| crystal | symmetry | case | theory | remark | result |
|---|---|---|---|---|---|
| Pb | Im$\bar{3}$m, No. 229 | uniaxial strain ∥ [001]: +0.5% | LDA | - | average DOS within approximately ±0.2 eV of the Fermi level 0.558 states/eV per atom; mean magnitude of the group velocity on the Fermi surface 13.78 10⁵ m/s; elastic strain energy -0.117 meV per atom; uniaxial stress (+ tensile, − compressive) -0.192 GPa |
| Pb$_3$HgSe$_2$Te$_2$ | Cmmm, No. 65 | - | revTPSS | - | formation energy -0.3 eV/atom |
| wurtzite CuH | - | +2.4% biaxial (0001) strain at constant perpendicular cell length | GGA-PBEsol | - | calculated band gap 0.6 eV |
| NICl$_6$ | P$\bar{4}$2$_1$m, No. 113 | - | HSE06+D3 | doubtful | electron effective mass 2.31 m_e |
| Ba2GaSn2 | Cmc21 | - | PET-MAD-S 1.6 (machine-learned potential) | - | formation energy -0.6 eV/atom |
| Ta-Ru-Fe-Tl compound TaRuFeTl | F$\bar{4}$3m, No. 216 | - | HISS | doubtful | calculated smallest valence-to-conduction band gap at the same k-point 1.394 eV |
| Pt-Cu compound Pt$_3$Cu$_4$ | R3m, No. 160 | P = 6 GPa | TPSS | - | average DOS within approximately ±0.2 eV of the Fermi level 0.477 states/eV per atom |
| Cr-Ir-Sn compound CrIr$_2$Sn | Fm$\bar{3}$m, No. 225 | - | r²SCAN | - | net spin moment 1.0 μB/atom |